{"compound": "MnPdTeO6", "space_group": "P-31c", "system": "temperature: 600 K", "method": "r2SCAN+U", "size of cubic forces relative to harmonic forces in per cent for classical thermal motion": 19, "% of heat-carrying phonon scattering from 4ph processes": 9, "coherence contribution to lattice thermal conductivity in percent": 6}
{"compound": "NbPd2", "space_group": "Immm", "system": "at 600 K", "method": "r2SCAN meta-GGA", "size of cubic forces relative to harmonic forces in per cent for classical thermal motion": 22, "% of heat-carrying phonon scattering from 4ph processes": 19, "coherence contribution to lattice thermal conductivity in percent": 3}
{"compound": "Na2CaP4O12", "space_group": "P4/nbm", "system": "temperature: 600 K", "method": "r2SCAN meta-GGA", "size of cubic forces relative to harmonic forces in per cent for classical thermal motion": 18, "% of heat-carrying phonon scattering from 4ph processes": 20, "coherence contribution to lattice thermal conductivity in percent": 37}
{"compound": "InAl7N8", "space_group": "Cm", "system": "temperature: 600 K", "method": "r2SCAN meta-GGA", "size of cubic forces relative to harmonic forces in per cent for classical thermal motion": 17, "% of heat-carrying phonon scattering from 4ph processes": 5}
{"compound": "half-Heusler ZrNiSn", "space_group": "F-43m", "system": "at 300 K", "method": "r2SCAN meta-GGA", "size of cubic forces relative to harmonic forces in per cent for classical thermal motion": 12, "% of heat-carrying phonon scattering from 4ph processes": 4, "coherence contribution to lattice thermal conductivity in percent": 1}
{"compound": "Ba2FeTaO6", "space_group": "Fm-3m", "system": "at 300 K", "method": "r2SCAN+U", "size of cubic forces relative to harmonic forces in per cent for classical thermal motion": 15, "% of heat-carrying phonon scattering from 4ph processes": 7, "coherence contribution to lattice thermal conductivity in percent": 6}
{"compound": "LaFeTeO6", "space_group": "P-31c", "system": "at 300 K", "method": "r2SCAN+U", "size of cubic forces relative to harmonic forces in per cent for classical thermal motion": 14, "% of heat-carrying phonon scattering from 4ph processes": 4, "coherence contribution to lattice thermal conductivity in percent": 6}
{"compound": "stibioclaudetite (SbAsO3)", "space_group": "P21/c", "system": "at 300 K", "method": "r2SCAN+rVV10", "size of cubic forces relative to harmonic forces in per cent for classical thermal motion": 15, "% of heat-carrying phonon scattering from 4ph processes": 15, "coherence contribution to lattice thermal conductivity in percent": 8}
{"compound": "GaTeCl", "space_group": "Pnnm", "system": "temperature: 300 K", "method": "r2SCAN+rVV10", "size of cubic forces relative to harmonic forces in per cent for classical thermal motion": 18, "% of heat-carrying phonon scattering from 4ph processes": 15, "coherence contribution to lattice thermal conductivity in percent": 3}
{"compound": "CoMnWO6", "space_group": "P-31c", "system": "temperature: 300 K", "method": "r2SCAN+U", "size of cubic forces relative to harmonic forces in per cent for classical thermal motion": 14, "% of heat-carrying phonon scattering from 4ph processes": 5, "coherence contribution to lattice thermal conductivity in percent": 5}
{"compound": "MoO3", "space_group": "Pna2_1", "system": "temperature: 300 K", "method": "r2SCAN meta-GGA", "size of cubic forces relative to harmonic forces in per cent for classical thermal motion": 13, "% of heat-carrying phonon scattering from 4ph processes": 12, "coherence contribution to lattice thermal conductivity in percent": 11}
{"compound": "Rb2TeSe2", "space_group": "Cmc2_1", "system": "temperature: 300 K", "method": "r2SCAN+rVV10", "size of cubic forces relative to harmonic forces in per cent for classical thermal motion": 29, "% of heat-carrying phonon scattering from 4ph processes": 11, "coherence contribution to lattice thermal conductivity in percent": 17}